formula; space group; system; theory; remark; result
NbSi2; P6222; free-standing 2.2 nm thick (0001) film, 10 atomic layers, 300 K, current along [11-20]; PBEsol on rescaled r²SCAN geometries; not checked against measurements; "ballistic conductance per width (Fermi level shifted by -0.2 eV) 10.2 G₀/nm; ballistic conductance per width (Fermi level shifted by -0.1 eV) 10.8 G₀/nm; ballistic conductance per width (Fermi level shifted by +0.1 eV) 10.3 G₀/nm; ballistic conductance per width (Fermi level shifted by +0.2 eV) 9.71 G₀/nm"
niobium; Im-3m; suspended (110)-oriented film, 1.17 nm in thickness,, 5-atomic-layer slab, ordered O adsorption on the top side at a coverage of 6.4 × 10¹⁴ atoms/cm², conduction along [001] at 300 K; RPBE on rescaled r²SCAN geometries; not checked against measurements; "ballistic conductance per width 19.6 G₀/nm; ballistic conductance per cross-sectional area 1.29 ×10¹⁵ S/m²; ratio to the bulk's ballistic conductance per area 0.680; ratio to the bulk's conductivity (at the same constant relaxation time) 0.525; ratio to the clean film's ballistic conductance (along the same crystal direction) 0.792"
OsAl; Pm-3m; suspended (111)-oriented film, 3.03 nm in thickness,, 35-atomic-layer slab, Al termination on both surfaces, 300 K, current ∥ [10-1]; PBEsol + non-self-consistent spin-orbit coupling on rescaled r²SCAN geometries; not checked against measurements; "ballistic conductance per width (Fermi level shifted by -0.2 eV) 33.6 G₀/nm; ballistic conductance per width (Fermi level shifted by -0.1 eV) 32.5 G₀/nm; ballistic conductance per width (Fermi level shifted by +0.1 eV) 27.6 G₀/nm; ballistic conductance per width (Fermi level shifted by +0.2 eV) 26.9 G₀/nm"
Pt; Fm-3m; free-standing 1.13 nm thick (111) film, 5 atomic layers, with 7.5 N atoms/nm² adsorbed in an ordered layer on the top face, 300 K, current along [1-21]; RPBE on rescaled PBEsol geometries; not checked against measurements; "ballistic conductance per width (Fermi level shifted by -0.2 eV) 18.8 G₀/nm; ballistic conductance per width (Fermi level shifted by -0.1 eV) 19.5 G₀/nm; ballistic conductance per width (Fermi level shifted by +0.1 eV) 15.8 G₀/nm; ballistic conductance per width (Fermi level shifted by +0.2 eV) 13.7 G₀/nm"
triniobium aluminide; Pm-3n; suspended (100)-oriented film, 1.76 nm in thickness,, 13-atomic-layer slab, Al/Nb termination on both surfaces, T = 300 K, transport along the higher-conductivity in-plane <100> direction; r2SCAN; "not checked against measurements; magnetic here, unlike the bulk, perhaps spuriously; functionals differ widely on its moments"; "ballistic conductance per width 9.57 G₀/nm; ballistic conductance per cross-sectional area 0.422 ×10¹⁵ S/m²; ratio to the bulk's ballistic conductance per area 0.438; ratio to the bulk's conductivity (at the same constant relaxation time) 0.273; share of the ballistic conductance in the better-conducting spin channel 50 %"
MoP; P-6m2; free-standing 1.13 nm thick (11-20) film, 7 atomic layers, with 5.6 F atoms/nm² adsorbed in an ordered layer on the top face, 300 K, current along [1-100]; r2SCAN; "not checked against measurements; magnetic here, unlike the bulk, perhaps spuriously; functionals differ widely on its moments"; "ballistic conductance per width (Fermi level shifted by -0.2 eV) 3.94 G₀/nm; ballistic conductance per width (Fermi level shifted by -0.1 eV) 3.52 G₀/nm; ballistic conductance per width (Fermi level shifted by +0.1 eV) 3.09 G₀/nm; ballistic conductance per width (Fermi level shifted by +0.2 eV) 3.14 G₀/nm"
Ti; P63/mmc; free-standing 0.45 nm thick (10-11) film, 4 atomic layers, both faces Ti-terminated and cut 0.37 Å above the next layer, 300 K, current along [1-210]; RPBE on rescaled r²SCAN geometries; "not checked against measurements; very sensitive to the Fermi level"; "ballistic conductance per width (Fermi level shifted by -0.2 eV) 1.74 G₀/nm; ballistic conductance per width (Fermi level shifted by -0.1 eV) 1.03 G₀/nm; ballistic conductance per width (Fermi level shifted by +0.1 eV) 1.37 G₀/nm; ballistic conductance per width (Fermi level shifted by +0.2 eV) 3.28 G₀/nm"
Ni2Al3; P-3m1; suspended (10-10)-oriented film, 0.42 nm in thickness,, 4-atomic-layer slab, Al termination on both surfaces, 300 K, current ∥ [0001]; PBEsol on rescaled r²SCAN geometries; "not checked against measurements; very sensitive to the Fermi level"; "ballistic conductance per width (Fermi level shifted by -0.2 eV) 1.14 G₀/nm; ballistic conductance per width (Fermi level shifted by -0.1 eV) 0.552 G₀/nm; ballistic conductance per width (Fermi level shifted by +0.1 eV) 1.49 G₀/nm; ballistic conductance per width (Fermi level shifted by +0.2 eV) 1.83 G₀/nm"
Pd2Al3; P-3m1; suspended (10-10)-oriented film, 1.17 nm in thickness,, 10-atomic-layer slab, Al termination on both surfaces, 300 K, current ∥ [1-210]; RPBE on rescaled r²SCAN geometries; not checked against measurements; "ballistic conductance per width 7.09 G₀/nm; ballistic conductance per cross-sectional area 0.463 ×10¹⁵ S/m²; ratio to the bulk's ballistic conductance per area 0.849; ratio to the bulk's conductivity (at the same constant relaxation time) 0.734"
osmium monosilicide; Pm-3m; suspended (100)-oriented film, 3.09 nm in thickness,, 21-atomic-layer slab, Si termination on both surfaces, 300 K, current ∥ [011]; PBEsol on rescaled r²SCAN geometries; "not checked against measurements; functionals differ widely on its moments"; "ballistic conductance per width (Fermi level shifted by -0.2 eV) 22.3 G₀/nm; ballistic conductance per width (Fermi level shifted by -0.1 eV) 21.4 G₀/nm; ballistic conductance per width (Fermi level shifted by +0.1 eV) 18.5 G₀/nm; ballistic conductance per width (Fermi level shifted by +0.2 eV) 18.3 G₀/nm"
titanium disilicide; Fddd; suspended (001)-oriented film, 2.98 nm in thickness,, axes a, b, c in increasing length, film of 14 atomic layers with an ordered N adsorbate layer of 5.1 atoms per nm² on top, conduction along [1-10] at 300 K; r2SCAN; "not checked against measurements; magnetic here, unlike the bulk, perhaps spuriously; functionals differ widely on its moments"; "ballistic conductance per width (Fermi level shifted by -0.2 eV) 20.7 G₀/nm; ballistic conductance per width (Fermi level shifted by -0.1 eV) 18.9 G₀/nm; ballistic conductance per width (Fermi level shifted by +0.1 eV) 17.2 G₀/nm; ballistic conductance per width (Fermi level shifted by +0.2 eV) 17.4 G₀/nm"
ditantalum nitride; P-3m1; suspended (0001)-oriented film, 2.45 nm in thickness,, 15-atomic-layer slab, both surfaces Ta-terminated, unrelaxed spacing of 1.26 Å to the subsurface N layer, T = 300 K, transport along [11-20]; RPBE on rescaled r²SCAN geometries; not checked against measurements; "ballistic conductance per width 17.1 G₀/nm; ballistic conductance per cross-sectional area 0.537 ×10¹⁵ S/m²; ratio to the bulk's ballistic conductance per area 0.791; ratio to the bulk's conductivity (at the same constant relaxation time) 0.636"